Relaxed structures from a DFT study of Cl substituting for Si at the coincidence interface of Si-terminated NiSi2(111) with N-terminated TiN(111)

They can include metastable forms and reference structures, such as a clean host or a free molecule. Learned potentials proposed many of the starting structures, and made any amorphous part.

A slab (ClN48Ni36Si71Ti36), relaxed in r2SCAN with the first 45 atoms held:
192
Lattice="9.52 3.2978 0 -7.616 6.5957 0 0 0 37.05" pbc="T T F"
Ti 0.306 1.656 12.431
Ti 2.287 3.661 12.417
Ti -0.454 4.377 12.404
Ti -3.348 4.911 12.533
Ti 3.202 8.759 12.548
Ti -2.504 2.222 12.554
Ti 5.094 3.204 12.62
Ti 4.212 5.913 12.556
Ti 1.45 6.527 12.563
Ti -1.447 7.036 12.591
Ti -4.405 7.54 12.559
Ti 0.417 9.352 12.62
N 1.895 2.041 13.598
N -0.888 2.814 13.59
N 1.159 4.834 13.589
N 6.697 3.858 13.659
N -1.688 5.34 13.724
N 0.177 7.631 13.656
N -2.803 8.081 13.655
N 0.099 0.089 13.759
N -3.789 3.319 13.809
N 3.753 4.257 13.755
N -4.71 5.871 13.808
N 3.059 7.093 13.819
Si -4.98 4.329 14.694
Si 1.004 1.163 14.906
Si -1.187 4.036 14.895
Si 2.369 4.491 14.895
Si 6.536 4.207 15.338
Si 0.58 7.601 15.334
Si -3.011 7.752 15.336
Ni -3.132 3.182 15.876
Ni -4.908 6.486 15.88
Ni 2.627 6.594 15.879
Ni 0.74 3.223 16.095
Ni 8.427 3.162 16.114
Ni 4.562 3.312 16.117
Ni -1.251 6.493 16.138
Si -1.142 2.089 16.631
Si 2.664 2.154 16.641
Si 0.696 5.419 16.644
Si -3.08 5.336 16.718
Si 4.481 5.473 16.72
Si -1.163 8.72 16.693
Si 2.723 8.744 16.725
N 1.996 2.124 6.501
N -0.874 2.677 6.5
N -3.728 3.229 6.519
N 6.744 3.774 6.528
N 3.9 4.328 6.516
N 1.041 4.886 6.5
N -1.82 5.434 6.512
N -4.672 5.974 6.518
N 2.944 7.082 6.52
N 0.085 7.636 6.526
N -2.762 8.175 6.526
N 1.985 9.821 6.516
Ti -1.184 1.028 7.331
Ti 3.579 2.681 7.33
Ti 0.721 3.23 7.297
Ti -2.134 3.782 7.318
Ti -4.992 4.329 7.335
Ti 5.485 4.878 7.342
Ti 2.627 5.426 7.322
Ti -0.233 5.98 7.326
Ti -3.09 6.533 7.337
Ti -5.947 7.078 7.322
Ti 1.67 8.173 7.342
Ti -1.184 8.726 7.362
N 0.392 1.575 8.839
N 2.318 3.772 8.839
N -0.547 4.34 8.835
N 5.161 3.218 8.886
N -3.403 4.881 8.879
N -6.265 5.43 8.883
N 7.048 5.429 8.867
N 4.211 5.973 8.883
N 1.366 6.543 8.866
N -1.489 7.083 8.881
N -4.349 7.61 8.865
N 0.394 9.285 8.886
Ti 1.992 2.111 9.978
Ti -0.881 2.685 9.973
Ti 3.898 4.327 10.013
Ti 1.054 4.89 9.973
Ti -1.818 5.434 9.998
Ti -4.673 5.966 10.036
Ti -7.534 6.525 10.014
Ti 5.785 6.53 10.035
Ti 2.951 7.086 10.043
Ti 6.731 3.783 10.067
Ti 0.102 7.642 10.061
Ti -2.767 8.16 10.06
N 0.719 3.228 11.178
N -2.138 3.797 11.239
N 2.64 5.42 11.249
N -5.958 7.066 11.249
N 3.586 2.629 11.268
N -4.992 4.328 11.297
N 8.289 4.347 11.269
N 5.463 4.866 11.301
N -0.192 6.013 11.259
N -3.068 6.52 11.29
N 1.669 8.198 11.3
N -1.183 8.729 11.346
Si -3.098 3.203 18.184
Si -4.942 6.483 18.189
Si 2.656 6.553 18.189
Si 0.749 3.212 18.308
Si 8.411 3.221 18.322
Si 4.521 3.264 18.326
Si -1.186 6.467 18.338
Ni -1.195 2.131 19.036
Ni 2.66 2.066 19.046
Ni 0.777 5.442 19.029
Ni -1.165 8.717 19.03
Ni -3.09 5.369 19.087
Ni 4.535 5.459 19.091
Ni 2.683 8.715 19.093
Si 0.733 1.025 19.808
Si -1.147 4.32 19.793
Si 2.646 4.301 19.782
Si 6.443 4.325 19.811
Si -3.06 7.584 19.819
Si 0.753 7.622 19.808
Si -4.976 4.322 19.871
Si -1.167 2.119 21.371
Si 2.659 2.086 21.378
Si -3.085 5.393 21.396
Si 0.756 5.414 21.355
Si 4.561 5.438 21.397
Si -1.164 8.711 21.379
Si 2.644 8.71 21.398
Ni 0.729 1.017 22.144
Ni -1.143 4.325 22.111
Ni 2.661 4.293 22.094
Ni 6.467 4.318 22.147
Ni 0.725 7.601 22.139
Ni -4.991 4.331 22.204
Ni -3.053 7.584 22.154
Si -3.047 3.224 22.906
Si 0.74 3.213 22.892
Si 4.581 3.209 22.898
Si 8.358 3.209 22.934
Si 2.63 6.492 22.905
Si -4.995 6.542 22.972
Si -1.159 6.477 22.97
Si 2.686 4.295 24.431
Si -1.154 4.253 24.525
Si -5.01 4.364 24.512
Si -3.054 7.598 24.499
Si 0.721 7.565 24.48
Si 0.657 1.05 24.577
Si 6.573 4.37 24.566
Ni 0.809 3.258 25.146
Ni 8.368 3.1 25.21
Ni 4.608 3.207 25.164
Ni -3.117 3.298 25.151
Ni 2.615 6.474 25.197
Ni -1.174 6.476 25.291
Ni -4.987 6.577 25.282
Si 4.562 5.41 25.892
Si 2.686 2.167 26.033
Si -1.153 8.697 26.034
Si 2.66 8.678 26.002
Si -3.11 5.443 26.068
Si 0.734 5.394 26.056
Ni -1.191 2.066 26.405
Si 0.634 3.12 27.386
Si -3.033 3.252 27.445
Si 4.572 3.224 27.511
Si 8.419 3.181 27.584
Si 2.613 6.428 27.587
Si -1.163 6.519 27.667
Si -5.078 6.604 27.755
Ni 4.613 5.425 28.085
Ni 2.647 8.563 28.238
Ni 2.703 2.268 28.323
Ni -3.106 5.442 28.348
Ni -1.168 8.733 28.311
Ni 0.697 5.258 28.36
Ni 0.552 1.17 28.591
Si -1.421 2.072 28.853
Si -3.082 7.663 29.033
Si 4.546 7.533 29.094
Si 0.733 7.576 29.08
Si -1.284 4.445 29.214
Si 2.821 4.46 29.215
Si 6.134 4.194 29.397
Si 0.916 3.097 29.87
Si 4.487 5.521 30.551
Cl 0.734 7.619 31.161

A slab (N48Ni36Si72Ti36), relaxed in r2SCAN with the first 45 atoms held:
192
Lattice="9.52 3.2978 0 -7.616 6.5957 0 0 0 37.05" pbc="T T F"
Ti 0.306 1.656 12.431
Ti 2.287 3.661 12.417
Ti -0.454 4.377 12.404
Ti -3.348 4.911 12.533
Ti 3.202 8.759 12.548
Ti -2.504 2.222 12.554
Ti 5.094 3.204 12.62
Ti 4.212 5.913 12.556
Ti 1.45 6.527 12.563
Ti -1.447 7.036 12.591
Ti -4.405 7.54 12.559
Ti 0.417 9.352 12.62
N 1.895 2.041 13.598
N -0.888 2.814 13.59
N 1.159 4.834 13.589
N 6.697 3.858 13.659
N -1.688 5.34 13.724
N 0.177 7.631 13.656
N -2.803 8.081 13.655
N 0.099 0.089 13.759
N -3.789 3.319 13.809
N 3.753 4.257 13.755
N -4.71 5.871 13.808
N 3.059 7.093 13.819
Si -4.98 4.329 14.694
Si 1.004 1.163 14.906
Si -1.187 4.036 14.895
Si 2.369 4.491 14.895
Si 6.536 4.207 15.338
Si 0.58 7.601 15.334
Si -3.011 7.752 15.336
Ni -3.132 3.182 15.876
Ni -4.908 6.486 15.88
Ni 2.627 6.594 15.879
Ni 0.74 3.223 16.095
Ni 8.427 3.162 16.114
Ni 4.562 3.312 16.117
Ni -1.251 6.493 16.138
Si -1.142 2.089 16.631
Si 2.664 2.154 16.641
Si 0.696 5.419 16.644
Si -3.08 5.336 16.718
Si 4.481 5.473 16.72
Si -1.163 8.72 16.693
Si 2.723 8.744 16.725
N 1.995 2.124 6.501
N -0.874 2.677 6.5
N -3.729 3.229 6.519
N 6.743 3.774 6.528
N 3.899 4.327 6.516
N 1.041 4.886 6.5
N -1.82 5.434 6.512
N -4.673 5.974 6.518
N 2.943 7.082 6.52
N 0.084 7.636 6.527
N -2.763 8.175 6.526
N 1.985 9.821 6.516
Ti -1.185 1.028 7.331
Ti 3.578 2.681 7.33
Ti 0.72 3.23 7.298
Ti -2.135 3.782 7.318
Ti -4.992 4.329 7.335
Ti 5.485 4.878 7.342
Ti 2.626 5.426 7.323
Ti -0.234 5.98 7.326
Ti -3.09 6.533 7.337
Ti -5.947 7.078 7.322
Ti 1.669 8.173 7.343
Ti -1.184 8.726 7.362
N 0.392 1.575 8.839
N 2.317 3.772 8.839
N -0.547 4.34 8.835
N 5.161 3.218 8.886
N -3.403 4.881 8.879
N -6.265 5.429 8.884
N 7.048 5.429 8.867
N 4.211 5.973 8.883
N 1.366 6.543 8.866
N -1.489 7.083 8.881
N -4.349 7.61 8.866
N 0.394 9.285 8.886
Ti 1.991 2.111 9.978
Ti -0.881 2.685 9.974
Ti 3.898 4.327 10.013
Ti 1.054 4.89 9.973
Ti -1.818 5.434 9.998
Ti -4.674 5.966 10.036
Ti -7.535 6.525 10.014
Ti 5.785 6.53 10.035
Ti 2.951 7.086 10.043
Ti 6.731 3.783 10.067
Ti 0.102 7.642 10.061
Ti -2.767 8.159 10.06
N 0.719 3.228 11.178
N -2.138 3.797 11.239
N 2.64 5.42 11.249
N -5.958 7.066 11.249
N 3.586 2.629 11.268
N -4.993 4.328 11.297
N 8.289 4.347 11.269
N 5.463 4.866 11.301
N -0.192 6.013 11.259
N -3.069 6.52 11.29
N 1.669 8.198 11.3
N -1.183 8.73 11.346
Si -3.101 3.21 18.185
Si -4.943 6.488 18.188
Si 2.654 6.56 18.189
Si 0.746 3.218 18.308
Si 8.411 3.23 18.322
Si 4.519 3.27 18.326
Si -1.187 6.474 18.338
Ni -1.2 2.139 19.038
Ni 2.658 2.071 19.041
Ni 0.775 5.448 19.031
Ni -1.165 8.726 19.026
Ni -3.091 5.379 19.089
Ni 4.529 5.466 19.09
Ni 2.683 8.723 19.096
Si 0.73 1.035 19.808
Si -1.149 4.328 19.798
Si 2.643 4.304 19.782
Si 6.437 4.334 19.811
Si -3.059 7.595 19.817
Si 0.75 7.631 19.807
Si -4.976 4.329 19.871
Si -1.173 2.133 21.373
Si 2.657 2.094 21.374
Si -3.084 5.409 21.398
Si 0.753 5.425 21.356
Si 4.553 5.447 21.396
Si -1.164 8.728 21.374
Si 2.643 8.724 21.402
Ni 0.725 1.034 22.143
Ni -1.146 4.339 22.119
Ni 2.655 4.294 22.092
Ni 6.454 4.334 22.146
Ni 0.721 7.616 22.137
Ni -4.988 4.341 22.204
Ni -3.047 7.606 22.152
Si -3.048 3.235 22.917
Si 0.733 3.225 22.91
Si 4.575 3.224 22.914
Si 8.348 3.228 22.926
Si 2.626 6.497 22.886
Si -1.162 6.494 22.974
Si -4.99 6.558 22.955
Si 2.674 4.294 24.431
Si -1.159 4.273 24.529
Si -4.995 4.367 24.505
Si -3.046 7.623 24.497
Si 0.715 7.578 24.476
Si 0.657 1.067 24.567
Si 6.554 4.378 24.563
Ni 8.355 3.124 25.199
Ni 4.596 3.227 25.194
Ni -3.105 3.296 25.174
Ni 0.792 3.268 25.18
Ni 2.612 6.467 25.161
Ni -1.177 6.493 25.3
Ni -4.971 6.598 25.255
Si 4.553 5.436 25.924
Si 2.665 8.683 25.919
Si 2.677 2.183 26.042
Si -1.163 8.713 26.049
Si 0.726 5.411 26.075
Si -3.108 5.452 26.086
Ni -1.179 2.065 26.476
Si 0.634 3.131 27.435
Si -3.037 3.261 27.469
Si 4.556 3.265 27.547
Si 2.584 6.444 27.529
Si 8.408 3.186 27.551
Si -1.179 6.545 27.677
Si -5.043 6.636 27.685
Ni 4.577 5.496 28.13
Ni 2.686 8.577 28.121
Ni 2.675 2.28 28.333
Ni -1.174 8.765 28.343
Ni 0.692 5.313 28.407
Ni -3.118 5.45 28.381
Ni 0.567 1.054 28.784
Si -1.392 2.066 28.877
Si 0.756 7.641 29.142
Si -3.1 7.68 29.057
Si -4.984 4.319 29.23
Si -1.282 4.442 29.241
Si 2.79 4.495 29.224
Si 6.125 4.256 29.394
Si 0.928 3.106 29.918
Si 2.408 9.05 30.324
Si 4.453 5.531 30.584

A slab (ClN48Ni36Si71Ti36), relaxed in r2SCAN with the first 45 atoms held:
192
Lattice="9.52 3.2978 0 -7.616 6.5957 0 0 0 37.05" pbc="T T F"
Ti 0.306 1.656 12.431
Ti 2.287 3.661 12.417
Ti -0.454 4.377 12.404
Ti -3.348 4.911 12.533
Ti 3.202 8.759 12.548
Ti -2.504 2.222 12.554
Ti 5.094 3.204 12.62
Ti 4.212 5.913 12.556
Ti 1.45 6.527 12.563
Ti -1.447 7.036 12.591
Ti -4.405 7.54 12.559
Ti 0.417 9.352 12.62
N 1.895 2.041 13.598
N -0.888 2.814 13.59
N 1.159 4.834 13.589
N 6.697 3.858 13.659
N -1.688 5.34 13.724
N 0.177 7.631 13.656
N -2.803 8.081 13.655
N 0.099 0.089 13.759
N -3.789 3.319 13.809
N 3.753 4.257 13.755
N -4.71 5.871 13.808
N 3.059 7.093 13.819
Si -4.98 4.329 14.694
Si 1.004 1.163 14.906
Si -1.187 4.036 14.895
Si 2.369 4.491 14.895
Si 6.536 4.207 15.338
Si 0.58 7.601 15.334
Si -3.011 7.752 15.336
Ni -3.132 3.182 15.876
Ni -4.908 6.486 15.88
Ni 2.627 6.594 15.879
Ni 0.74 3.223 16.095
Ni 8.427 3.162 16.114
Ni 4.562 3.312 16.117
Ni -1.251 6.493 16.138
Si -1.142 2.089 16.631
Si 2.664 2.154 16.641
Si 0.696 5.419 16.644
Si -3.08 5.336 16.718
Si 4.481 5.473 16.72
Si -1.163 8.72 16.693
Si 2.723 8.744 16.725
N 1.996 2.124 6.501
N -0.874 2.677 6.5
N -3.728 3.229 6.519
N 6.744 3.774 6.528
N 3.9 4.328 6.516
N 1.041 4.886 6.5
N -1.82 5.434 6.512
N -4.672 5.974 6.518
N 2.944 7.082 6.52
N 0.085 7.636 6.527
N -2.762 8.175 6.526
N 1.986 9.821 6.516
Ti -1.184 1.028 7.331
Ti 3.579 2.681 7.33
Ti 0.721 3.23 7.298
Ti -2.134 3.782 7.318
Ti -4.992 4.329 7.335
Ti 5.485 4.878 7.342
Ti 2.627 5.426 7.323
Ti -0.233 5.98 7.326
Ti -3.09 6.533 7.337
Ti -5.947 7.078 7.322
Ti 1.67 8.173 7.343
Ti -1.184 8.726 7.362
N 0.393 1.575 8.839
N 2.318 3.772 8.839
N -0.547 4.34 8.835
N 5.162 3.218 8.886
N -3.403 4.881 8.879
N -6.265 5.429 8.883
N 7.048 5.429 8.867
N 4.211 5.973 8.883
N 1.366 6.543 8.866
N -1.489 7.083 8.881
N -4.349 7.61 8.866
N 0.394 9.285 8.886
Ti 1.992 2.112 9.978
Ti -0.881 2.685 9.973
Ti 3.898 4.327 10.014
Ti 1.054 4.89 9.973
Ti -1.818 5.434 9.998
Ti -4.673 5.966 10.036
Ti -7.534 6.525 10.014
Ti 5.785 6.53 10.035
Ti 2.951 7.086 10.043
Ti 6.732 3.783 10.067
Ti 0.102 7.642 10.062
Ti -2.766 8.16 10.06
N 0.719 3.228 11.178
N -2.138 3.797 11.239
N 2.64 5.42 11.249
N -5.958 7.066 11.249
N 3.586 2.629 11.268
N -4.992 4.328 11.297
N 8.289 4.347 11.269
N 5.463 4.866 11.301
N -0.192 6.013 11.259
N -3.069 6.52 11.29
N 1.669 8.198 11.301
N -1.183 8.73 11.346
Si -3.102 3.206 18.185
Si -4.94 6.484 18.19
Si 2.654 6.558 18.191
Si 0.745 3.215 18.308
Si 8.411 3.225 18.323
Si 4.518 3.266 18.325
Si -1.184 6.47 18.339
Ni -1.198 2.135 19.035
Ni 2.655 2.068 19.037
Ni 0.777 5.442 19.033
Ni -1.165 8.723 19.023
Ni -3.085 5.373 19.089
Ni 4.528 5.46 19.086
Ni 2.683 8.723 19.097
Si 0.73 1.035 19.812
Si -1.145 4.321 19.802
Si 2.645 4.298 19.785
Si 6.439 4.33 19.806
Si -3.06 7.592 19.809
Si 0.75 7.626 19.802
Si -4.974 4.324 19.863
Si -1.167 2.127 21.374
Si 2.653 2.092 21.371
Si -3.078 5.399 21.398
Si 0.756 5.411 21.362
Si 4.556 5.437 21.392
Si -1.164 8.72 21.371
Si 2.647 8.72 21.404
Ni 0.728 1.034 22.149
Ni -1.14 4.324 22.128
Ni 2.659 4.285 22.097
Ni 6.461 4.327 22.135
Ni -3.053 7.6 22.135
Ni 0.724 7.606 22.125
Ni -4.981 4.329 22.188
Si -3.045 3.225 22.918
Si 0.741 3.219 22.945
Si 4.583 3.215 22.909
Si 8.356 3.219 22.924
Si -4.991 6.546 22.944
Si 2.632 6.491 22.879
Si -1.166 6.488 22.957
Si 2.675 4.287 24.442
Si -4.996 4.357 24.49
Si -3.063 7.618 24.479
Si 0.71 7.571 24.464
Si 0.652 1.08 24.594
Si -1.147 4.251 24.554
Si 6.558 4.37 24.551
Ni 2.617 6.473 25.147
Ni 8.359 3.116 25.191
Ni 4.607 3.218 25.187
Ni -3.108 3.286 25.175
Ni 0.808 3.274 25.234
Ni -4.983 6.575 25.231
Ni -1.198 6.492 25.265
Si 4.555 5.424 25.916
Si 2.665 8.674 25.942
Si 2.676 2.159 26.024
Si 0.721 5.419 26.044
Si -1.148 8.708 26.038
Si -3.125 5.441 26.069
Ni -1.135 2.07 26.444
Si -3.01 3.219 27.476
Si 8.431 3.193 27.538
Si 4.585 3.26 27.534
Si 2.582 6.427 27.509
Si 0.699 3.138 27.615
Si -1.217 6.552 27.622
Si -5.051 6.609 27.661
Ni 4.561 5.483 28.125
Ni 2.687 8.54 28.167
Ni 2.74 2.243 28.275
Ni 0.674 5.391 28.332
Ni -1.146 8.758 28.328
Ni -3.12 5.424 28.36
Ni 0.571 1.068 28.645
Si -1.336 2.116 28.872
Si -3.083 7.66 29.027
Si 2.676 4.399 29.116
Si -1.22 4.459 29.147
Si 0.735 7.621 29.066
Si 4.587 7.556 29.23
Si 6.17 4.241 29.344
Si 4.396 5.389 30.538
Si 2.579 8.188 30.512
Cl 0.777 0.42 30.989

A slab (ClN48Ni36Si71Ti36), relaxed in r2SCAN with the first 45 atoms held:
192
Lattice="9.52 3.2978 0 -7.616 6.5957 0 0 0 37.05" pbc="T T F"
Ti 0.306 1.656 12.431
Ti 2.287 3.661 12.417
Ti -0.454 4.377 12.404
Ti -3.348 4.911 12.533
Ti 3.202 8.759 12.548
Ti -2.504 2.222 12.554
Ti 5.094 3.204 12.62
Ti 4.212 5.913 12.556
Ti 1.45 6.527 12.563
Ti -1.447 7.036 12.591
Ti -4.405 7.54 12.559
Ti 0.417 9.352 12.62
N 1.895 2.041 13.598
N -0.888 2.814 13.59
N 1.159 4.834 13.589
N 6.697 3.858 13.659
N -1.688 5.34 13.724
N 0.177 7.631 13.656
N -2.803 8.081 13.655
N 0.099 0.089 13.759
N -3.789 3.319 13.809
N 3.753 4.257 13.755
N -4.71 5.871 13.808
N 3.059 7.093 13.819
Si -4.98 4.329 14.694
Si 1.004 1.163 14.906
Si -1.187 4.036 14.895
Si 2.369 4.491 14.895
Si 6.536 4.207 15.338
Si 0.58 7.601 15.334
Si -3.011 7.752 15.336
Ni -3.132 3.182 15.876
Ni -4.908 6.486 15.88
Ni 2.627 6.594 15.879
Ni 0.74 3.223 16.095
Ni 8.427 3.162 16.114
Ni 4.562 3.312 16.117
Ni -1.251 6.493 16.138
Si -1.142 2.089 16.631
Si 2.664 2.154 16.641
Si 0.696 5.419 16.644
Si -3.08 5.336 16.718
Si 4.481 5.473 16.72
Si -1.163 8.72 16.693
Si 2.723 8.744 16.725
N 1.996 2.124 6.501
N -0.874 2.677 6.5
N -3.728 3.229 6.519
N 6.744 3.774 6.528
N 3.9 4.327 6.516
N 1.041 4.886 6.5
N -1.82 5.434 6.512
N -4.672 5.974 6.518
N 2.944 7.082 6.52
N 0.085 7.636 6.527
N -2.762 8.175 6.526
N 1.985 9.821 6.516
Ti -1.184 1.028 7.331
Ti 3.579 2.681 7.33
Ti 0.72 3.23 7.298
Ti -2.134 3.782 7.318
Ti -4.992 4.329 7.335
Ti 5.485 4.878 7.343
Ti 2.627 5.426 7.323
Ti -0.233 5.98 7.326
Ti -3.09 6.533 7.337
Ti -5.947 7.078 7.322
Ti 1.67 8.173 7.342
Ti -1.184 8.726 7.362
N 0.393 1.575 8.839
N 2.318 3.772 8.839
N -0.547 4.34 8.835
N 5.161 3.218 8.886
N -3.403 4.881 8.879
N -6.265 5.429 8.883
N 7.048 5.429 8.867
N 4.211 5.973 8.883
N 1.366 6.543 8.866
N -1.489 7.083 8.881
N -4.349 7.61 8.866
N 0.394 9.285 8.886
Ti 1.992 2.112 9.978
Ti -0.881 2.685 9.974
Ti 3.898 4.327 10.014
Ti 1.054 4.89 9.973
Ti -1.818 5.434 9.998
Ti -4.673 5.966 10.036
Ti -7.534 6.525 10.014
Ti 5.785 6.53 10.035
Ti 2.951 7.086 10.043
Ti 6.731 3.783 10.067
Ti 0.102 7.642 10.061
Ti -2.767 8.16 10.06
N 0.719 3.228 11.178
N -2.138 3.797 11.239
N 2.64 5.42 11.249
N -5.958 7.066 11.249
N 3.586 2.629 11.268
N -4.992 4.328 11.297
N 8.289 4.347 11.269
N 5.463 4.866 11.301
N -0.192 6.013 11.258
N -3.068 6.52 11.29
N 1.669 8.198 11.3
N -1.183 8.729 11.346
Si -3.103 3.204 18.185
Si -4.94 6.486 18.191
Si 2.651 6.557 18.188
Si 0.742 3.214 18.308
Si 8.409 3.223 18.324
Si 4.518 3.266 18.325
Si -1.186 6.468 18.339
Ni -1.2 2.132 19.038
Ni 2.655 2.073 19.036
Ni 0.775 5.441 19.034
Ni -1.169 8.718 19.03
Ni -3.086 5.368 19.089
Ni 4.524 5.46 19.085
Ni 2.685 8.719 19.095
Si 0.732 1.032 19.807
Si -1.145 4.319 19.804
Si 2.642 4.301 19.79
Si 6.433 4.33 19.804
Si -3.068 7.586 19.81
Si 0.752 7.623 19.802
Si -4.974 4.321 19.867
Si -1.171 2.124 21.376
Si 2.651 2.097 21.37
Si -3.077 5.391 21.399
Si 0.757 5.415 21.363
Si 4.549 5.441 21.39
Si -1.173 8.711 21.377
Si 2.651 8.714 21.4
Ni 0.733 1.03 22.141
Ni -1.135 4.322 22.132
Ni 2.656 4.297 22.111
Ni 6.447 4.326 22.13
Ni -3.073 7.585 22.138
Ni 0.727 7.607 22.126
Ni -4.979 4.324 22.196
Si -3.042 3.225 22.925
Si 0.743 3.215 22.943
Si 4.571 3.206 22.9
Si 8.351 3.221 22.9
Si 2.631 6.503 22.906
Si -5.004 6.53 22.966
Si -1.164 6.49 22.953
Si -4.991 4.337 24.509
Si 2.68 4.314 24.462
Si 6.532 4.361 24.526
Si -3.08 7.59 24.474
Si 0.734 7.562 24.478
Si 0.668 1.059 24.576
Si -1.116 4.264 24.562
Ni 8.358 3.131 25.145
Ni 4.605 3.188 25.169
Ni -3.073 3.271 25.183
Ni 0.824 3.271 25.22
Ni -1.192 6.497 25.249
Ni 2.641 6.496 25.177
Ni -5.003 6.538 25.265
Si 4.544 5.408 25.903
Si 2.678 2.135 26.008
Si -1.156 8.701 26.034
Si -3.093 5.443 26.056
Si 0.772 5.466 26.089
Si 2.65 8.608 26.108
Ni -1.103 2.091 26.503
Si 8.393 3.213 27.366
Si 0.715 3.239 27.53
Si 4.508 3.246 27.511
Si -3.156 3.256 27.459
Si -5.075 6.503 27.632
Si -1.159 6.588 27.626
Ni 4.424 5.452 28.093
Ni 2.7 2.098 28.291
Ni -3.121 5.445 28.332
Ni 6.431 2.296 28.35
Ni 0.68 5.341 28.386
Ni 2.684 8.631 28.446
Ni 0.403 1.189 28.584
Si -1.488 2.252 28.858
Si -3.034 7.64 29.014
Si 2.631 4.296 29.136
Si 4.602 7.537 29.101
Si -1.261 4.549 29.249
Si 6.024 4.359 29.381
Cl 1.437 7.048 29.645
Si 8.233 3.035 29.763
Si 1.545 2.336 30.28
Si 4.265 5.527 30.522
Si -6.634 6.557 30.506
